r2SCAN predicts that GeSi2 (space group Pm, No. 6) has a length of lattice vector a of 6.753 Å, a b of 3.900 Å and a unit-cell edge length c of 9.535 Å.

HSE06 predicts that Cu6BiSbTe8 (space group Amm2) has a DOS within ~0.4 eV of E_F of 0.261 states/eV per atom.

r2SCAN predicts that the (110) CoFe2Ge surface (space group F-43m, No. 216) (6.0 Å film) has a surface energy γ of 1.9 J m⁻².

PET-OMat-S (machine-learned potential) predicts that the (010) AlCdAgTe3 surface (space group Cm, No. 8) (8.9 Å film) has a surface energy γ of 0.2 J m⁻².

SCAN+rVV10 gives AlIn2PAs2 (space group I-4m2, No. 119) a directional harmonic mean hole mass ⟨1/m_h*⟩⁻¹ of 0.151 mₑ.

r2SCAN+D3(BJ)-ATM predicts that a neutral Sc vacancy (site 3 of 3) in Sc8C5 (space group C2/m) (26-atom cell, Sc-rich) has a formation enthalpy of 4.6 eV.

HSE06 gives the (10-10) Zr2Si surface (space group P-62m, No. 189) (12.7 Å film) a vacuum work function of 3.6 eV.

r2SCAN+D3(BJ)-ATM predicts that the point defect In_Al^{×} (next to 4 P) in Al3In3P2As4 (space group P3m1, No. 156) (48-atom cell) has a computed widest gap in the density of states around E_F of 1.101 eV and a computed energy gap between occupied and unoccupied states of 1.101 eV.

HSE06 predicts that Ge2ZrSnS2Se6 (space group P1, No. 1) has a computed energy band gap of 0.7 eV.

PBEsol predicts that a neutral Sc vacancy in Sc2TeS (space group P63/mmc) (32-atom cell) has a DOS within ~0.4 eV of E_F of 0.400 states/eV per atom.

PBEsol gives Mo substituting for Pd in L12 PdCu3 (space group Pm-3m) (12.5% Mo) a DOS within ~0.4 eV of E_F of 0.510 states/eV per atom.

r2SCAN predicts that Ti5NbC6 (space group P2/m, No. 10) has a length of lattice vector a of 5.331 Å, a b of 3.083 Å and a unit-cell edge length c of 7.543 Å.

HSE06 gives the (11-20) NbZr2HfN4 surface (space group R-3m, No. 166) (8.0 Å film) (remark: doubtful: it includes the strain energy of another functional's geometry) a surface energy γ of 2.8 J m⁻².

HSE06 predicts that the (010) Al2InN3 surface (space group Cc, No. 9) (9.7 Å film) has a computed minimum direct band gap of 2.774 eV.

HSE06 gives the point defect v_Fe^{×} in IrFe3Sc2 (space group R-3m, No. 166) (24-atom cell) a DOS within ~0.4 eV of E_F of 0.418 states/eV per atom, a spin polarization ratio near the Fermi energy of -26.66 %, a total spin moment m_s of the cell of 26.63 Bohr magnetons and a maximum local spin moment of 3.156 Bohr magnetons.

r2SCAN+D3(BJ)-ATM gives the point defect Bi_Ge in InSrGeH (space group P3m1, No. 156) (1 in 9) a computed widest gap in the density of states around E_F of 0.767 eV and a computed energy gap between occupied and unoccupied states of 0.000 eV.

N12-SX predicts that Hg4MgSTe4 (space group I-4m2, No. 119) has a computed minimum direct band gap of 0.473 eV.

HSE06 gives the point defect Zn_In^{×} (site 2 of 3) in SnIn4Zn3Ba2 (space group P-4m2, No. 115) (30-atom cell) a DOS within ~0.4 eV of E_F of 0.330 states/eV per atom.

r2SCAN predicts that Sn2Pb2SeTe3 (space group Cmmm, No. 65) has a mean atomic volume of 32 A^3/atom.

MACE-MPA-0 (machine-learned potential) gives Ta2ScLaO8 (space group P2, No. 3) an aggregate shear-wave velocity V_S of 2.449 km/s and a Debye temperature Θ_D from the average sound velocity of 347.6 K.

HSE06 predicts that the point defect Se_O (site 2 of 2) in AuPO4 (space group C2/c, No. 15) (4.17% Se) has a computed widest gap in the density of states around E_F of 2.540 eV and a computed energy gap between occupied and unoccupied states of 2.540 eV.

DD-PBE0 gives C substituting for N (site 3 of 8) in InAlN2 (space group Pm) (1 in 16) a computed energy gap between occupied and unoccupied states of 1.082 eV, a total spin moment m_s of the cell of 1 Bohr magnetons and a maximum local spin moment of 0.295 Bohr magnetons.

r2SCAN gives a (100) film of InSrP (about 7 Å thick (on the ordered crystal's own axes)) (remark: doubtful) a DOS within ~0.2 eV of E_F of 0.378 states/eV per atom.

HSE12 predicts that the point defect H_i^{×} in Zn3Mg5 (space group P6_3/mcm, No. 193) (32-atom cell) has a DOS within ~0.4 eV of E_F of 0.264 states/eV per atom.

r2SCAN gives the (100) surface of Tl2TiO3 (space group Pnma) (12.6 Å film) a surface energy γ of 0.3 J m⁻².

r2SCAN predicts that W9VNbTa (space group Imm2, No. 44) has an aggregate shear-wave velocity V_S of 2.706 km/s and a Debye temperature Θ_D from the average sound velocity of 357.8 K.

mBEEF predicts that the point defect Pb_Li (site 1 of 2) in Li3HTeO4 (space group P2_1/m, No. 11) (1 in 12) (remark: doubtful: it includes the strain energy of another functional's geometry) has a substitutional energy of 4.4 eV.

HSE03 gives a (11-20) film of PbMg2S3 (about 8 Å thick (on the ordered crystal's own axes), with Zn for the outermost Pb) a valence band maximum below the vacuum level of 6.1 eV.

HSE06 predicts that the point defect Al_Nb in NbKO3 (space group Pm, No. 6) (1 in 8) has a total spin moment m_s of the cell of 2 Bohr magnetons and a maximum local spin moment of 0.700 Bohr magnetons.

HSE06 predicts that the point defect Mg_Ta in Ta2NiO6 (space group P4_2/mnm, No. 136) (1 in 8) has a computed widest gap in the density of states around E_F of 1.537 eV, a computed energy gap between occupied and unoccupied states of 1.537 eV, a total spin moment m_s of the cell of 5 Bohr magnetons and a maximum local spin moment of 1.746 Bohr magnetons.

MS-PBEl predicts that Ni5Al3 (space group Cmmm) has a computed energy band gap of 0.0 eV.

rev-vdW-DF2 predicts that the point defect Te_I in SbSeI (space group Pnma, No. 62) (8.33% Te) has a computed widest gap in the density of states around E_F of 1.021 eV and a computed energy gap between occupied and unoccupied states of 0.000 eV. Experiment gives undoped SbSeI (Pnma) a band gap of 1.7 eV (single crystal, indirect).